Calculated properties

When CaCd2Sb2 [P-3m1, No. 164] is calculated with r2SCAN+rVV10, the 1D u_rms(Ca) at 298 K is 0.128 angstrom, the 1D u_rms(Cd) at 298 K is 0.133 angstrom and the 1D u_rms(Sb) at 298 K is 0.116 angstrom.